First-principles data

- WV2MoO10 (space group P-4, tetragonal), ε_[100] = -1%, uniaxial: DFT (PBEsol) (remark: doubtful: the k-mesh, or the interpolation on it, may be too coarse) net magnetization 0.13 μB/atom
- FeNi3B4 (space group Pm, monoclinic): DFT (PBE) net magnetization 0.09 μB/atom
- LaCoO2Te (space group Pmm2, orthorhombic): DFT (r2SCAN) net magnetization 0.56 μB/atom
- cubic Laves phase NbCo2: DFT (PBEsol) net magnetization 0.00 μB/atom
- Bi2FeAlO6 (space group C2/m, monoclinic): DFT (PBE) (remark: doubtful) net magnetization 0.25 μB/atom
- SrCaMn2O6 (space group P4/mmm, tetragonal): DFT (PBE) (remark: not the ground state) net magnetization 0.60 μB/atom
- CrTaN2 (space group Cm, monoclinic), in the unit cell of CrMoN2: DFT (PBEsol) net magnetization 0.08 μB/atom
- CoPtCu (space group P3m1, trigonal), +4.5% biaxial strain parallel to (0001): DFT (r2SCAN) net magnetization 0.77 μB/atom
- K2CoSe2 (space group Ibam, orthorhombic), alternating spin-up and spin-down (010) planes: DFT (PBEsol) net magnetization 0.00 μB/atom
- In2CrO5 (space group Cmcm): PBE+U net magnetization 0.25 μB/atom
- MoMnP2 (space group P-3m1, trigonal): DFT (r2SCAN) net magnetization 0.54 μB/atom
- CoNiF4 (space group Cmmm, orthorhombic), +2.4% biaxial strain parallel to (001): DFT (PBE) net magnetization 0.17 μB/atom